First-principles data

crystal & symmetry & functional & formation energy from the elements [eV atom⁻¹] \\
\hline
Fe2GaCrO6 & R3 & r2SCAN+U & -2.0 \\